{"formula": "the gas-phase dissociative electron attachment e⁻ + TiF2Cl2 → TiF2Cl⁻ + Cl", "xc": "r2SCAN-D4//ωB97X-D3(BJ)", "remark": "not checked against measurements; a ground state's spin is unsure", "thermochemical threshold at 0 K [eV]": 3.04}
{"formula": "gaseous MoMeF3", "case": "name: trifluoro(methyl)molybdenum", "xc": "ωB97X-D3(BJ)", "q_Hirshfeld(Mo) [e]": 0.88, "Hirshfeld fragment charge of the CH3 ligand [e]": -0.10, "Hirshfeld charge q(F) per atom [e]": -0.26, "Hirshfeld spin population on the Mo atom": 1.68, "spin population on the CH₃ ligand from Hirshfeld analysis": 0.07, "Hirshfeld spin on each F": 0.08}
{"formula": "gas-phase reaction Si(CH3)3(OCH3) + SiF(OH)(OSiH3)2 → Si(CH3)3(OSiF(OSiH3)2) + CH3OH", "case": "second reactant: a molecular model of a silanol beside a fluoride; surface modeled: silica", "xc": "ωB97X-D3(BJ)", "interatomic distance R(Si-O) of the newly created bond in the first product [angstrom]": 1.67, "Si–O Mayer bond order in the first product (new bond)": 1.02, "Hirshfeld partial charge on Si at the reaction center of the first product [e]": 0.46, "d(H–O) of the new bond in the second product [angstrom]": 0.96, "Mayer bond order of the new H-O bond in the second product": 0.98}
{"formula": "gaseous SiBr2", "case": "name: dibromosilylene", "xc": "PBE0-D3(BJ)//ωB97X-D3(BJ)", "remark": "not checked against measurements", "vertical electron affinity EA_v [eV]": 1.28, "adiabatic electron affinity (AEA) [eV]": 1.55, "vertical photodetachment energy of the anion [eV]": 1.74}